Simulation summary

According to r2SCAN+rVV10, an isolated HfO₂(110) slab of 4 cation layers cleaved from the bulk polar orthorhombic Pmn21 phase (bare slab, Miller indices for a 3.4 × 5.1 × 3.8 Å cell) (remark: not checked against measurements; the k-mesh can miss a band edge) has a mean IE of the two faces of 6.85 eV, an electron affinity χ (two-surface average) of 2.79 eV and a calculated band gap (counting any surface states) of 4.07 eV.
According to HSE06 on r2SCAN+rVV10 geometries, a free-standing (001) slab of polar orthorhombic (Pca21) ZrO₂ with 6 cation layers (polar axis [001], coverage of 2 H₂O per 27 Å² on each face, with 1 H⁺ per 27 Å² shifted from the positive face to the negative face) (remark: this method missed its lab check; sensitive to the arrangement of H; the k-mesh can miss a band edge) has an ionisation energy from the bulk band edge (polarisation's positive face) of 6.82 eV and a bulk-referenced IP on the negative side of the polarization of 6.18 eV.
At the one-shot HSE06 on r2SCAN+rVV10 orbitals and geometries level, a free-standing (110) slab of polar orthorhombic (Pca21) Hf₀.₅Zr₀.₅O₂ with 8 cation layers (1:1 replacement of O with NH on both faces, 3 per face per 37 Å² cell, Hf and Zr occupying alternate planes, polar along c) (remark: not checked against measurements; sensitive to the arrangement of H; the k-mesh can miss a band edge) shows a mean IE of the two faces of 6.02 eV, an electron affinity χ (two-surface average) of 1.34 eV and a calculated band gap (counting any surface states) of 4.67 eV.
At the r2SCAN+rVV10 level, a free-standing (101) slab of tetragonal (P42/nmc) HfO₂ with 6 cation layers (indexed on a 3.6 × 3.6 × 5.2 Å cell, bare, doped with 1 Ta for Hf and 1 N for O per 45 Å² cell, dopants in the second cation layer) (remark: not checked against measurements; includes the doped film's leaving its phase; the k-mesh can miss a band edge) shows an ionization energy of the surface near the dopants of 4.65 eV, a VBM depth below the far-side vacuum level of 7.25 eV, an EA (surface nearest the dopants) of 2.46 eV, an electron affinity Eea of the film face away from the dopants of 5.06 eV and a calculated band gap (counting any surface states) of 2.19 eV.